First-principles data

compound, system, theory, remark, mean out-of-plane polar cation-anion offset in the bulk [Å]
shorted thin-film capacitor of wurtzite-structured Al0.75Y0.25N(0001) with Ta-terminated TaC(111) as top and bottom electrodes, "8 cation layers thick, ordered alloy with minority cations in zigzag chains, rock-salt TaC strained to match the film, abrupt interfaces, single domain", r2SCAN+rVV10, not checked against measurements, 0.57